Computed values

polar o-ZrO2 with 6.25% of the cations replaced by Sc and 1.56% of the O sites left vacant as compensation, (111) layer under equibiaxial strain of -2%, one Zr30Sc2O63 special quasi-random cell, domain-wall-free switching with interchange of spacer and polar sublayers / r2SCAN meta-GGA (remark: the same calculation in r2SCAN+rVV10 missed its lab check; real films switch at far lower fields) / Ec,int from the path's maximum slope, forward direction 8.0 MV/cm / backward-switching intrinsic Ec, from the steepest gradient of the energy–polarization path 5.7 MV/cm
Si-alloyed polar Pca2₁ Hf0.5Zr0.5O2 with Si on 3.12% of cation sites, stress-free, single Zr16Hf15SiO64 special quasirandom structure, collective polarization reversal through the nonpolar tetragonal intermediate / r2SCAN+rVV10 (remark: this method missed its lab check; real films switch at far lower fields) / Ec,int from the path's maximum slope, forward direction 9.5 MV/cm / backward-switching intrinsic Ec, from the steepest gradient of the energy–polarization path 7.6 MV/cm
Hf0.5Zr0.5O2:(Sc,F) in the polar Pca2₁ phase, 6.25% cation-site Sc and 3.12% anion-site F, stress-free, single Hf15Zr15Sc2O62F2 special quasirandom structure, collective polarization reversal through the nonpolar tetragonal intermediate / DFT-LDA (remark: the same calculation in r2SCAN+rVV10 missed its lab check; real films switch at far lower fields) / Ec,int from the path's maximum slope, forward direction 14.8 MV/cm / backward-switching intrinsic Ec, from the steepest gradient of the energy–polarization path 13.6 MV/cm
charge-compensated Al/Sc co-doped polar orthorhombic Hf0.5Zr0.5O2 (Pca2_1) with Al on 6.25% and Sc on 6.25% of cation sites and vacancies on 3.12% of O sites, stress-free, single Hf14Zr14Al2Sc2O62 special quasirandom structure, collective polarization reversal through the nonpolar tetragonal intermediate / DFT-LDA (remark: the same calculation in r2SCAN+rVV10 missed its lab check; a more distorted form of the stress-free polar phase is lower; probably an upper bound; real films switch at far lower fields) / Ec,int from the path's maximum slope, forward direction 15.9 MV/cm / backward-switching intrinsic Ec, from the steepest gradient of the energy–polarization path 11.8 MV/cm
wurtzite GaN with B on 4.17% of the cation sites, (0001) film at -1% biaxial strain, one quasi-random Ga46B2N48 cell, uniform polarization reversal through the layered hexagonal structure / DFT-LDA (remark: the same calculation in r2SCAN+rVV10 missed its lab check; real films switch at far lower fields) / Ec,int from the path's maximum slope, forward direction 46.4 MV/cm / backward-switching intrinsic Ec, from the steepest gradient of the energy–polarization path 46.5 MV/cm
polar o-HfO2 with 3.12% of the cations replaced by Sr and 1.56% of the O sites left vacant as compensation, (111) layer under equibiaxial strain of -1%, one Hf31SrO63 special quasi-random cell, domain-wall-free polarization reversal through the tetragonal phase / DFT-LDA (remark: the same calculation in r2SCAN+rVV10 missed its lab check; the tetragonal structure is distorted; real films switch at far lower fields) / Ec,int from the path's maximum slope, forward direction 21.9 MV/cm / backward-switching intrinsic Ec, from the steepest gradient of the energy–polarization path 16.8 MV/cm
polar o-Hf0.5Zr0.5O2 with 6.25% of the cations replaced by Gd and 1.56% of the O sites left vacant as compensation, (111) film, +1% biaxial strain, Hf15Zr15Gd2O63 SQS cell, homogeneous polarization switching via Pbcm with O crossing the cation planes / r2SCAN+rVV10 (remark: this method missed its lab check; real films switch at far lower fields) / Ec,int from the path's maximum slope, forward direction 18.0 MV/cm / backward-switching intrinsic Ec, from the steepest gradient of the energy–polarization path 16.8 MV/cm
wz-AlN with a cation-site Gd concentration of 8.33%, (0001)-oriented film at 0% epitaxial strain, biaxial, one Al44Gd4N48 special quasirandom structure, uniform switching through the hexagonal layered (h-BN-type) phase / r2SCAN+rVV10 (remark: this method missed its lab check; real films switch at far lower fields) / Ec,int from the path's maximum slope, forward direction 35.3 MV/cm / backward-switching intrinsic Ec, from the steepest gradient of the energy–polarization path 35.2 MV/cm
polar orthorhombic (Pca21) HfO2 with Sc on 12.5% of the cation sites and compensating vacancies on 3.12% of the O sites, stress-free, one quasi-random Hf28Sc4O62 cell, uniform polarization reversal through the tetragonal structure / GGA-PBEsol (remark: the same calculation in r2SCAN+rVV10 missed its lab check; real films switch at far lower fields) / Ec,int from the path's maximum slope, forward direction 13.5 MV/cm / backward-switching intrinsic Ec, from the steepest gradient of the energy–polarization path 8.6 MV/cm
polar o-Hf0.5Zr0.5O2 with 6.25% of the cations replaced by Ga and 1.56% of the O sites left vacant as compensation, (001) film, -2% biaxial strain, Hf15Zr15Ga2O63 SQS cell, homogeneous polarization switching via Pbcm with O crossing the cation planes / GGA-PBEsol (remark: the same calculation in r2SCAN+rVV10 missed its lab check; real films switch at far lower fields) / Ec,int from the path's maximum slope, forward direction 14.8 MV/cm / backward-switching intrinsic Ec, from the steepest gradient of the energy–polarization path 13.7 MV/cm
Ce-alloyed polar Pca2₁ HfO2 with Ce on 6.25% of cation sites, (001) film, -1% biaxial strain, Hf30Ce2O64 SQS cell, homogeneous polarization switching via Pbcm with O crossing the cation planes / GGA-PBEsol (remark: the same calculation in r2SCAN+rVV10 missed its lab check; real films switch at far lower fields) / Ec,int from the path's maximum slope, forward direction 20.1 MV/cm / backward-switching intrinsic Ec, from the steepest gradient of the energy–polarization path 20.2 MV/cm
polar o-ZrO2 with 6.25% of the cations replaced by Al and 1.56% of the O sites left vacant as compensation, (111) film, 0% biaxial strain, Zr30Al2O63 SQS cell, homogeneous polarization switching via Pbcm with O crossing the cation planes / DFT-LDA (remark: the same calculation in r2SCAN+rVV10 missed its lab check; real films switch at far lower fields) / Ec,int from the path's maximum slope, forward direction 16.6 MV/cm / backward-switching intrinsic Ec, from the steepest gradient of the energy–polarization path 15.1 MV/cm
Ti-alloyed polar Pca2₁ HfO2 with Ti on 6.25% of cation sites, (001) film, -3% biaxial strain, Hf30Ti2O64 SQS cell, homogeneous polarization switching via Pbcm with O crossing the cation planes / DFT-LDA (remark: the same calculation in r2SCAN+rVV10 missed its lab check; real films switch at far lower fields) / Ec,int from the path's maximum slope, forward direction 20.3 MV/cm / backward-switching intrinsic Ec, from the steepest gradient of the energy–polarization path 20.1 MV/cm
Ce-alloyed polar Pca2₁ ZrO2 with Ce on 6.25% of cation sites, (001) layer under equibiaxial strain of -3%, one Zr30Ce2O64 special quasi-random cell, domain-wall-free switching with interchange of spacer and polar sublayers / r2SCAN+rVV10 (remark: this method missed its lab check; real films switch at far lower fields) / Ec,int from the path's maximum slope, forward direction 9.9 MV/cm / backward-switching intrinsic Ec, from the steepest gradient of the energy–polarization path 9.8 MV/cm
HfO2:(Al,F) in the polar Pca2₁ phase, 6.25% cation-site Al and 3.12% anion-site F, stress-free, single Hf30Al2O62F2 special quasirandom structure, collective polarization reversal through the nonpolar tetragonal intermediate / GGA-PBEsol (remark: the same calculation in r2SCAN+rVV10 missed its lab check; the tetragonal structure is distorted; real films switch at far lower fields) / Ec,int from the path's maximum slope, forward direction 15.4 MV/cm / backward-switching intrinsic Ec, from the steepest gradient of the energy–polarization path 16.4 MV/cm
wurtzite Al0.83Sc0.17N with La on 16.7% of the cation sites, stress-free, one quasi-random Al32Sc8La8N48 cell, uniform polarization reversal through the layered hexagonal structure / GGA-PBEsol (remark: the same calculation in r2SCAN+rVV10 missed its lab check; real films switch at far lower fields) / Ec,int from the path's maximum slope, forward direction 19.2 MV/cm / backward-switching intrinsic Ec, from the steepest gradient of the energy–polarization path 28.3 MV/cm
cation-codoped polar orthorhombic ZrO2 containing Sc (3.12% of cation sites) and Nb (3.12% of cation sites), stress-free, single Zr30ScNbO64 special quasirandom structure, collective polarization reversal through the Pbcm intermediate with oxygen crossing the cation planes / r2SCAN meta-GGA (remark: the same calculation in r2SCAN+rVV10 missed its lab check; real films switch at far lower fields) / Ec,int from the path's maximum slope, forward direction 14.5 MV/cm / backward-switching intrinsic Ec, from the steepest gradient of the energy–polarization path 14.5 MV/cm
Ge-doped wurtzite Zn0.67Mg0.33O with Ge on 2.08% of cation sites and charge-compensating vacancies on 2.08% of cation sites, zero stress, one Zn30Mg16GeO48 SQS supercell, coherent switching path through the planar layered-hexagonal structure / r2SCAN+rVV10 (remark: this method missed its lab check; real films switch at far lower fields) / Ec,int from the path's maximum slope, forward direction 10.2 MV/cm / backward-switching intrinsic Ec, from the steepest gradient of the energy–polarization path 7.6 MV/cm
wz-Ga0.75Sc0.25N with a cation-site Y concentration of 12.5%, zero stress, one Ga30Sc12Y6N48 SQS supercell, coherent switching path through the planar layered-hexagonal structure / DFT-LDA (remark: the same calculation in r2SCAN+rVV10 missed its lab check; real films switch at far lower fields) / Ec,int from the path's maximum slope, forward direction 17.1 MV/cm / backward-switching intrinsic Ec, from the steepest gradient of the energy–polarization path 17.0 MV/cm
polar orthorhombic (Pca21) HfO2 with Al on 3.12% of the cation sites, Sc on 3.12% of the cation sites and compensating vacancies on 1.56% of the O sites, stress-free, one quasi-random Hf30AlScO63 cell, uniform polarization reversal through the tetragonal structure / DFT-LDA (remark: the same calculation in r2SCAN+rVV10 missed its lab check; real films switch at far lower fields) / Ec,int from the path's maximum slope, forward direction 15.1 MV/cm / backward-switching intrinsic Ec, from the steepest gradient of the energy–polarization path 11.8 MV/cm
polar o-ZrO2 with 18.8% of the cations replaced by Sc and 4.69% of the O sites left vacant as compensation, stress-free, single Zr26Sc6O61 special quasirandom structure, collective polarization reversal through the nonpolar tetragonal intermediate / GGA-PBEsol (remark: the same calculation in r2SCAN+rVV10 missed its lab check; a more distorted form of the stress-free polar phase is lower; real films switch at far lower fields) / Ec,int from the path's maximum slope, forward direction 4.5 MV/cm / backward-switching intrinsic Ec, from the steepest gradient of the energy–polarization path 3.0 MV/cm
charge-compensated wurtzite Al0.83Sc0.17N with 4.17% of the cation sites and 4.17% of the N sites vacant, zero stress, one Al38Sc8N46 SQS supercell, coherent switching path through the planar layered-hexagonal structure / GGA-PBEsol (remark: the same calculation in r2SCAN+rVV10 missed its lab check; real films switch at far lower fields) / Ec,int from the path's maximum slope, forward direction 11.6 MV/cm / backward-switching intrinsic Ec, from the steepest gradient of the energy–polarization path 12.6 MV/cm
polar orthorhombic (Pca21) Hf0.5Zr0.5O2 with Co on 6.25% of the cation sites and compensating vacancies on 3.12% of the O sites, stress-free, one quasi-random Hf15Zr15Co2O62 cell, uniform polarization reversal with the polar and spacer layers swapping roles / r2SCAN+rVV10 (remark: this method missed its lab check; real films switch at far lower fields) / Ec,int from the path's maximum slope, forward direction 9.8 MV/cm / backward-switching intrinsic Ec, from the steepest gradient of the energy–polarization path 4.7 MV/cm
ZrO2 in the polar orthorhombic Pca2₁ phase with Y on 12.5% of the cation sublattice, layered by filling adjacent cation planes ⊥ b in turn, and charge-compensating vacancies on 3.12% of O sites, Zr28Y4O62 cell at zero stress, coherent polarization reversal via the tetragonal structure / r2SCAN+rVV10 (remark: this method missed its lab check; the polar phase is strongly distorted; includes an atom's hop to another site; real films switch at far lower fields) / Ec,int from the path's maximum slope, forward direction 4.9 MV/cm / backward-switching intrinsic Ec, from the steepest gradient of the energy–polarization path 5.4 MV/cm